Calculated properties

Co (space group Fd-3m) / GGA-PBE / lattice constant a 6.510 Å / density 8.511 g/cm³ / mean distance to the nearest neighbour 2.434 Å / shortest distance between two atoms 2.302 Å [lab value: Co (α, hexagonal, P63/mmc): density 8.9 g/cm³]
Al4AsSb3 (space group No. 160), S substituting for Sb (site 3 of 3), +3% biaxial strain in the (0001) plane (cubic {111}), 1 in 12 substituted / GGA-PBEsol / lattice constant a 4.399 Å / lattice constant c 40.53 Å / mean distance from the doped site to its 4 nearest neighbours 2.543 Å / change in volume per atom -1.530 %
Mo4S3Te5 (space group No. 156) / rev-vdW-DF2 / lattice constant a 3.393 Å / lattice constant c 26.70 Å
O8SiZr3 (space group No. 215), Ga substituting for Si, on 1 of 4 sublattice sites / GGA-PBEsol / lattice constant a 5.029 Å / mean distance from the doped site to its 4 nearest neighbours 1.861 Å / change in volume per atom 1.042 %